DFT results

* AgGaSiS$_{4}$ (space group I$\bar{4}$), V$_{\mathrm{Si}}$ defect: HSE06 (remark: further charges may be stable) (2+/0) CTL above the VBM 0.68 eV, (2+/0) CTL below the CBM 2.88 eV, (0/2-) CTL above the VBM 2.29 eV, (0/2-) CTL below the CBM 1.26 eV, (2-/4-) CTL above the VBM 3.08 eV, (2-/4-) CTL below the CBM 0.48 eV